{"compound": "an extra Co atom in amorphous Ge2As3Se5", "system": "charge +1, mean over cells", "method": "PBEsol on r²SCAN geometries", "remark": "not checked against measurements; a learned potential made the glass; the guest binds to a flaw of the glass in some cells", "effective migration barrier over 10 Å, measured from the lowest site [eV]": 1.26}
{"compound": "HNMe2 adsorbed on bare Ru(101̄0)", "system": "molecularly adsorbed at 1.09 per nm²", "method": "rev-vdW-DF2", "shortest bond length between an N atom of the adsorbate and an Ru atom of the surface [Å]": 2.20}